According to HSE06 hybrid DFT, the (10-10) surface of intermetallic Nb2Co3Al (space group P63/mmc) (12.6 Å film) has a density of electronic states g(E) within roughly 0.2 eV on either side of the Fermi level of 0.680 states/eV per atom.
According to r2SCAN+rVV10, intermetallic Hf4Fe (space group I4/m) has a density of electronic states g(E) within roughly 0.2 eV on either side of the Fermi level of 0.951 states/eV per atom, a degree of spin polarisation around EF of 1.66 % and a largest local magnetic moment (spin contribution) of 1.282 Bohr magnetons.
At the r2SCAN meta-GGA level, the (101) surface of MoCuAl4 (space group P4/mmm) (13.5 Å film) (remark: doubtful: the cells may differ in a second way, such as a distortion that only some of them made, so their differences needn't come from the stated change) shows a density of electronic states g(E) within roughly 0.2 eV on either side of the Fermi level of 0.505 states/eV per atom.
At the DFT (PBEsol) level, a thin film exposing the (010) face of manganese tetraboride (about 11 Å thick, with C for the outermost B) (remark: doubtful) shows a density of electronic states g(E) within roughly 0.2 eV on either side of the Fermi level of 0.302 states/eV per atom.